Si0.5Ge0.5(100)-(2×1), with one H on each dimer atom, etch step H2O2(g) → H2O (near the surface, with no covalent bond to it) + O (on the site's neighbour Si and a further Ge), with the surface's Si-Ge parted (the first reaction of H2O2 near the Si-Si back bond of (*Ge)(*GeH)(*Si)SiH), near the site: one Si that starts bonded to Si at 2.36, Si at 2.36, Si at 2.39 and Ge at 2.41 Å, 1.22 nm² cell; r²SCAN+rVV10 (remark: one random arrangement of the alloy); O-O distance at the transition state (a bond that the reaction breaks) 1.71 Å; lower bound on the transition state's imaginary frequency 362 cm-1